Simulation summary

compound & method & remark & result \\
\hline
W(100) with one W atom 4.6 Å below the surface replaced by S & rev-vdW-DF2 & - & S height above the topmost atoms of the clean surface -4.16 Å; distance of S from the ideal lattice position 0.48 Å; shortest S–W distance 2.45 Å; partial charge on S from Bader analysis -0.87 e; maximum atomic displacement d_max in the host 0.07 Å \\
Cu(100) with one Cu atom 1.8 Å below the surface replaced by S & rev-vdW-DF2 & metastable, as the impurity lies over 1 eV lower away from the site & S height above the topmost atoms of the clean surface -1.01 Å; distance of S from the ideal lattice position 0.74 Å; shortest S–Cu distance 2.27 Å; partial charge on S from Bader analysis -0.61 e; maximum atomic displacement d_max in the host 0.21 Å \\